Calculated properties

We ran r²SCAN on tetragonal V5Si2B (I4/mcm, tetragonal) and found that its enthalpy of formation is -0.63 eV atom⁻¹.
We ran r2SCANh on rhombohedral Ga15InAs12P4 (R3m, rhombohedral) and found that its net magnetization is 0.00 Bohr magnetons per atom.
When hexagonal AlFePa (P-62m, hexagonal) is calculated with r²SCAN, the RMS Fermi velocity vF,rms is 2.20 10⁵ m/s, the plasma energy along the a direction is 2.21 eV, the plasma frequency ωp along b is 2.21 eV and the c-axis plasma frequency is 3.14 eV.
When tetragonal ZnLiPS4 (I-4, tetragonal) is calculated with r2SCAN+rVV10, the theoretical density is 2.63 g/cm³, the E_hull (compound itself excluded from the hull) is -2 meV per atom and the cohesive energy of the solid is 3.52 eV atom⁻¹.